Computed values

DFT (PBEsol) run on LiLa2FeO6 (space group R-3), Pd substituting for Fe, 1-in-4 replacement (remark: not the ground state) finished: net spin magnetization integrated over the cell = 10 μB, largest single-site spin moment (m_max) = 2.215 μB
TPSSh run on CsAsH2 (space group Cm), neutral Cs vacancy defect, supercell of 48 atoms finished: net spin magnetization integrated over the cell = 1 μB, largest single-site spin moment (m_max) = 0.063 μB
DFT (PBEsol) run on CuFeBr2I2 (space group C2), neutral interstitial He atom, supercell of 30 atoms (remark: not the ground state) finished: net spin magnetization integrated over the cell = 24.99 μB, largest single-site spin moment (m_max) = 3.513 μB
DFT (PBEsol) run on Li2Ba2SbBi (space group P-6m2), Ni substituting for Li (next to 3 Bi), 1-in-8 replacement (remark: doubtful: the moment doesn't fit the electron count, so bands are partly filled on this k-mesh) finished: net spin magnetization integrated over the cell = 0.767 μB, largest single-site spin moment (m_max) = 0.444 μB
DFT (PBEsol) run on Ir5Rh2Co7 (space group P3m1), Pt substituting for Co (site 6 of 7), 14.3% Pt substitution (remark: doubtful) finished: net spin magnetization integrated over the cell = 11.31 μB
DFT (PBEsol) run on RbEuAsS3 (space group P2_1/c), neutral Eu vacancy defect, supercell of 24 atoms finished: net spin magnetization integrated over the cell = 19 μB, largest single-site spin moment (m_max) = 6.530 μB
r2SCAN+D3(BJ) run on InGaAl2N4 (space group I-42m), Mg substituting for Al, 1-in-8 replacement finished: net spin magnetization integrated over the cell = 0.926 μB, largest single-site spin moment (m_max) = 0.131 μB
r2SCAN+rVV10 run on thortveitite-type YPS, Ta substituting for Y, 1-in-6 replacement finished: net spin magnetization integrated over the cell = 2 μB, largest single-site spin moment (m_max) = 1.006 μB
r2SCAN+rVV10 run on BaNi2As2O8 (space group R-3), Ge substituting for As, 1-in-8 replacement finished: net spin magnetization integrated over the cell = 15 μB, largest single-site spin moment (m_max) = 1.682 μB
mBEEF run on chalcopyrite silver thioaluminate, Hf substituting for Ag, 1-in-8 replacement finished: net spin magnetization integrated over the cell = 2.925 μB, largest single-site spin moment (m_max) = 1.289 μB
WC run on Li3RuO4 (space group P2/c), Cl substituting for O (next to 5 Li and 1 Ru), 1-in-16 replacement finished: net spin magnetization integrated over the cell = 1 μB, largest single-site spin moment (m_max) = 1.657 μB
DFT (r2SCAN) run on Ba2CN2I2 (space group C2/m), neutral Ba vacancy defect, supercell of 28 atoms finished: net spin magnetization integrated over the cell = 2 μB, largest single-site spin moment (m_max) = 0.395 μB
r2SCAN+D4 run on ordered Cs0.4Li0.6I (space group C2/m), Te substituting for I (3-fold site), 10% Te substitution finished: net spin magnetization integrated over the cell = 1 μB, largest single-site spin moment (m_max) = 0.519 μB
rVV10 run on V2WMoTe8 (space group P3m1), neutral Mo vacancy defect, supercell of 48 atoms (remark: doubtful: the cell isn't fully relaxed) finished: net spin magnetization integrated over the cell = 7.764 μB, largest single-site spin moment (m_max) = 1.041 μB
DFT (PBEsol) run on BaLa2S4 (space group Cmcm), neutral F interstitial, 28-atom cell (remark: doubtful: the moment doesn't fit the electron count, so bands are partly filled on this k-mesh) finished: net spin magnetization integrated over the cell = 0.518 μB, largest single-site spin moment (m_max) = 0.086 μB
DFT (PBEsol) run on Y2C3N6 (space group C2/m), Cd substituting for Y, 1 in 8 finished: net spin magnetization integrated over the cell = 1 μB, largest single-site spin moment (m_max) = 0.087 μB
DFT (r2SCAN) run on La3ScO6 (space group Cmc2_1), N substituting for O (site 1 of 4), 1-in-24 replacement finished: net spin magnetization integrated over the cell = 1 μB, largest single-site spin moment (m_max) = 0.698 μB
DFT (r2SCAN) run on trilead tetraoxide (space group P4_2/mbc), Ir substituting for Pb (6-fold site), 1-in-12 replacement finished: net spin magnetization integrated over the cell = 1 μB, largest single-site spin moment (m_max) = 0.525 μB
MGGAC run on Cs2NaMnH6 (space group P-3m1), neutral Cs interstitial, 60-atom cell (remark: doubtful: the moment doesn't fit the electron count, so bands are partly filled on this k-mesh) finished: net spin magnetization integrated over the cell = 14.73 μB, largest single-site spin moment (m_max) = 3.829 μB
DFT (PBEsol) run on Ba4BiI5 (space group Immm), neutral Ba vacancy defect (7-fold site), supercell of 30 atoms finished: net spin magnetization integrated over the cell = 1.985 μB, largest single-site spin moment (m_max) = 0.747 μB
r2SCAN+rVV10 run on Ag2CrGaF8 (space group Cmmm), neutral Ag vacancy defect, supercell of 24 atoms finished: net spin magnetization integrated over the cell = 5 μB, largest single-site spin moment (m_max) = 2.418 μB
DFT (r2SCAN) run on CaF2 (space group Pnma), Ti substituting for Ca, 1 in 8 finished: net spin magnetization integrated over the cell = 2 μB, largest single-site spin moment (m_max) = 1.698 μB
DFT (PBEsol) run on Cu2GaAlS4 (space group I-42m), Cl substituting for S, 1-in-16 replacement (remark: doubtful) finished: net spin magnetization integrated over the cell = 0.111 μB, largest single-site spin moment (m_max) = 0.028 μB
PBEsol+D3(BJ) run on InGaPAs (space group P-4m2), Ge substituting for P (next to 4 In), 1-in-8 replacement (remark: doubtful) finished: net spin magnetization integrated over the cell = 0.249 μB, largest single-site spin moment (m_max) = 0.070 μB
DFT (r2SCAN) run on VSnS4 (space group Imma), neutral vanadium vacancy defect, supercell of 36 atoms finished: net spin magnetization integrated over the cell = 0.998 μB, largest single-site spin moment (m_max) = 0.916 μB
r2SCAN+rVV10 run on Ga3Al4N7 (space group Cm), Fe substituting for Ga (site 3 of 3), 1-in-6 replacement finished: net spin magnetization integrated over the cell = 5 μB, largest single-site spin moment (m_max) = 3.711 μB
Hartree-Fock run on La2ZnVO6 (space group R-3), Al substituting for Zn, 1-in-4 replacement finished: net spin magnetization integrated over the cell = 5 μB, largest single-site spin moment (m_max) = 1.348 μB
DFT (PBEsol) run on Cd7Se6Te (space group I-4m2), As substituting for Se (site 2 of 3), 1-in-12 replacement (remark: doubtful) finished: net spin magnetization integrated over the cell = 0.405 μB, largest single-site spin moment (m_max) = 0.131 μB
r2SCAN+rVV10 run on Li2SnGeS4 (space group Cm), Ga substituting for Sn, 1-in-4 replacement (remark: doubtful) finished: net spin magnetization integrated over the cell = 1 μB, largest single-site spin moment (m_max) = 0.268 μB
DFT (r2SCAN) run on tetragonal strontium molybdate(VI), H substituting for O, 2.5% H substitution finished: net spin magnetization integrated over the cell = 1 μB
DFT (r2SCAN) run on V4HfTiO10 (space group Amm2), neutral O vacancy defect (next to 1 Hf and 2 V), supercell of 48 atoms (remark: doubtful: two programs disagree under PBEsol) finished: net spin magnetization integrated over the cell = 24 μB
DFT-LDA run on MnSb4Se7 (space group C2/m), neutral Sb vacancy (6-fold site), 36-atom cell (remark: not the ground state; doubtful: the moment doesn't fit the electron count, so bands are partly filled on this k-mesh) finished: net spin magnetization integrated over the cell = 12.51 μB, largest single-site spin moment (m_max) = 4.279 μB